Calculated properties

Stillinger-Weber (force field) gives HgZn7S6Se2 (space group P3m1) a lowest ω_opt(Γ) (< 0 if imaginary) of 27.15 1/cm. r2SCAN gives the Sr-Mg-Ir-Ga compound SrMgIrGa (space group R3m) an E_form of -0.44 eV per atom. r2SCAN gives the Pd-Au-Zn compound PdAu₂Zn₂ (space group R3̄m) a lowest ω_opt(Γ) (< 0 if imaginary) of 92.03 1/cm. r2SCAN gives the tin zinc oxide Sn₃ZnO₄ (space group Pm) a theoretical direct gap E_g,dir of 1.602 eV. r2SCAN predicts that B2AsP (space group P-4m2) (3 + 3 superlattice) has a V/N of 12.7 Å³/atom. PBEsol gives the Ti-Ta-Cd compound Ti₂TaCd (space group Fm3̄m) a lowest ω_opt(Γ) (< 0 if imaginary) of 143.3 1/cm and an electron mean free path λ (300 K) of 2.546 nm. r2SCAN predicts that Sr₂HgO₂Br₂ (space group C2/m) has a unit cell dimension a of 11.96 Å, a unit-cell parameter b of 4.047 Å, a c of 8.114 Å, a D_calc of 5.711 g/cm³, a nearest-neighbor distance averaged over all atoms of 2.500 Å and a β angle of the conventional unit cell of 122.8 deg. r2SCAN predicts that the Mg-Ru-In compound MgRuIn (space group Pmmm) has an electronic density of states near the Fermi level (within about 0.2 eV) of 0.662 states/eV per atom and a mean Fermi speed of 4.381 10⁵ m/s. PET-OMat-S (machine-learned potential) predicts that Ag₂ZnSiTe₄ (space group I4̄) has an E_form of -0.20 eV per atom. vdW-DF-cx gives Y2IrRh (space group Fm-3m) (remark: doubtful: it includes the strain energy of another functional's geometry) an E_form of -0.86 eV per atom. PBEsol gives the Ta-Ru-In compound Ta₃Ru₂In₃ (space group P6̄2m) a theoretical VBM–CBM gap of 0.00 eV. PBEsol gives LaFClI (space group R3m) a theoretical VBM–CBM gap of 2.87 eV. PBEsol gives the niobium vanadium tungsten silicide NbVWSi₆ (space group Fmm2) an electronic density of states near the Fermi level (within about 0.2 eV) of 0.321 states/eV per atom, a modulus of rigidity (Hill average) of 158.6 GPa, an isotropic Young's modulus in the Voigt–Reuss–Hill (VRH) scheme of 376.0 GPa, an isotropic Poisson ratio (VRH) of 0.185, a longitudinal acoustic velocity (polycrystalline average) of 7.774 km s⁻¹ and a polycrystalline transverse sound velocity of 4.833 km s⁻¹. PET-OMAD-S (machine-learned potential) predicts that the Au-In-Sn compound AuInSn₂ (space group P4mm) (remark: without LO-TO splitting) has an ω_max(Γ) of 112 1/cm. rMS-RPBEl predicts that the Hf-Zr-In compound HfZrIn (space group P4/nmm) has an E_form of -0.18 eV per atom. HSE06 gives RbBaF3 (space group R3c) a V/N of 23.9 Å³/atom. HSE06+BSE predicts that Li2GeF6 (space group P-31m) (on the lattice of Li2SnF6) has a lowest direct exciton binding energy of 3.021 eV, a lowest bright exciton energy of 6.139 eV and a real part of the complex refractive index at 589 nm with excitonic effects of 1.501. r2SCAN gives the lutetium yttrium oxide Lu₅YO₉ (space group P3m1) a D_calc of 9.567 g/cm³, a nearest-neighbor distance averaged over all atoms of 2.225 Å, a unit cell dimension a of 3.581 Å, a c of 17.31 Å and a mean distance between the Lu site and its first-shell neighbors of 2.289 Å. LDA predicts that Ba₃SeO₆ (space group R3̄) has an E_form of -2.47 eV per atom. PBEsol predicts that Fr2TlInI3Br (space group Pm) has a V/N of 46.9 Å³/atom. mBEEF gives the Ba-Mg-Pt-In compound BaMgPt₂In (space group F222) a V/N of 23.2 Å³/atom. PBEsol predicts that the sodium lithium aluminum selenide NaLiAl₂Se₄ (space group I4̄) (remark: without LO-TO splitting) has an ω_max(Γ) of 373 1/cm. M06-SX gives Hg₂ZnSSe₂ (space group P3m1) a theoretical VBM–CBM gap of 0.45 eV. GAM predicts that the rubidium potassium lithium sulfide RbKLi₂S₂ (space group P4mm) has an E_form of -1.00 eV per atom.